First-principles data

* reconstructed bare monoclinic HfO₂(001) with O then replaced by S at 0.9 per nm², recoil ejection of HfS from the surface, kick along the outward normal to the group HfS as a whole with ligands that it shared with its neighbours, which has 5 Hf-O and 2 S-Hf bonds to the surface and whose Hf lies 0.88 Å below the highest atom, 1.06 nm² cell at 0 K: r2SCAN+rVV10 on r2SCAN geometries (remark: not checked against measurements) frozen-atom removal energy (to take neutral HfS far away with every atom frozen) 23.82 eV
* H/Mo(110) at a coverage of 7.2 atoms/nm², recoil ejection of MoH from the surface, kick along the outward normal to the group MoH as a whole with ligands that it shared with its neighbours, which has 10 Mo-Mo, 1 Mo-H and 2 H-Mo bonds to the surface and whose Mo lies 1.11 Å below the highest atom, 0.84 nm² cell at 0 K: r2SCAN (remark: this method missed its lab check on differences between elements' cohesive energies) frozen-atom removal energy (to take neutral MoH far away with every atom frozen) 8.77 eV
* Br/Al(110) at a coverage of 4.4 atoms/nm², recoil ejection of AlBr from the surface, kick along the outward normal to the group AlBr as a whole with ligands that it shared with its neighbours, which has 7 Al-Al and 1 Br-Al bonds to the surface and whose Al lies 2.40 Å below the highest atom, 0.90 nm² cell at 0 K: r2SCAN (remark: this method missed its lab check on differences between elements' cohesive energies) frozen-atom removal energy (to take neutral AlBr far away with every atom frozen) 2.65 eV
* HCl-modified H:Si₀.₅Ge₀.₅(100)-(2×1) (0.8 added HCl/nm², originally one H per dimer atom), recoil ejection of H from the surface, kick along the outward normal to the H atom, which has 1 H-Ge bond to the surface and lies 0.41 Å below the highest atom, 1.22 nm² cell at 0 K: r2SCAN (remark: not checked against measurements) frozen-atom removal energy (to take neutral H far away with every atom frozen) 3.18 eV
* (100) germanium substrate, originally bare with buckled dimers in a p(2×2) pattern, that has taken up 3.1 × 10¹⁴ HCl/cm², recoil ejection of Cl from the surface, kick along the outward normal to the Cl atom, which has 1 Cl-Ge bond to the surface and is outermost, 1.28 nm² cell at 0 K: r2SCAN (remark: this method missed its lab check on differences between elements' cohesive energies) frozen-atom removal energy (to take neutral Cl far away with every atom frozen) 3.63 eV